Calculated properties

hexagonal SnNb4C2Sb (#187) was studied in r2SCAN, where its Nb 4d electron count per atom (filled states) equals 4.2, its DOS-weighted average of E − E_F over occupied Nb 4d states equals -3.38 eV, its Sn 5s electron count per atom (filled states) equals 1.4, its DOS-weighted average of E − E_F over occupied Sn 5s states equals -8.01 eV, its Sn 5p electron count per atom (filled states) equals 2.7 and its DOS-weighted average of E − E_F over occupied Sn 5p states equals -3.57 eV.